Simulation summary

According to r2SCAN, Cu replacing Co in Co2Al3 [No. 139] (1 out of 10) has a ΔE_sub of 0.94 eV. At the r2SCAN+D3(BJ) level, P replacing Se (site 2 of 2) in Ti3S4Se2 [No. 156] (1 out of 8) shows a ΔE_sub of 1.84 eV.